{"formula": "Y3Sc2Al2N7", "sg": "I4/mmm", "xc": "HSE12s", "computed band gap [eV]": 1.24}
{"formula": "Li3Cl2At", "sg": "Imm2", "xc": "optB88-vdW", "energy of formation [eV per atom]": -1.79}
{"formula": "InGd2", "sg": "P63/mmc, #194", "xc": "HISS", "density of states within about 0.4 eV of the Fermi level [states/eV per atom]": 0.665, "spin polarisation near the Fermi level [%]": 48.03, "largest spin moment on one atom [μB]": 7.455}
{"formula": "Ta2MgO6", "sg": "C2/m, #12", "xc": "r²SCAN", "mean distance from the Ta site to its 5 nearest neighbours [Å]": 1.960}
{"formula": "zircon-type LuVO4", "sg": "I41/amd", "case": "at 6 GPa", "xc": "r²SCAN", "lattice constant a [Å]": 6.920, "lattice constant c [Å]": 6.158, "density [g/cm³]": 6.529, "mean distance to the nearest neighbour [Å]": 1.780, "observed": "LuVO4 (zircon, I41/amd) at ambient pressure: a = 7.026, c = 6.231 Å; LuVO4 (zircon-type, I41/amd): density = 6.266 g/cm³ (single crystal, 296 K, X-ray density, single-crystal X-ray diffraction)"}
{"formula": "ZrHfGe", "sg": "P4/nmm, #129", "xc": "r²SCAN", "energy of formation [eV per atom]": -0.68}
{"formula": "Ni3Ge", "sg": "P63/mmc, #194", "xc": "r²SCAN", "lowest optical phonon at the zone centre (negative if imaginary) [cm⁻¹]": 47.30}
{"formula": "CB4Cl6O", "sg": "R3m, #160", "case": "under 4.5 GPa pressure", "xc": "vdW-DF2", "computed band gap [eV]": 3.93}